First-principles data

Task: estimate the r2SCAN+rVV10 result for GeH4 adsorbed on CH3-terminated Si(111), with one CH3 on each top Si atom (not dissociated, surface concentration 0.87E14 cm-2).
Answer: minimum nonbonded Ge(ads)···H(surf) distance 3.11 angstrom and largest change in Ge-H bond length on adsorption 0.002 angstrom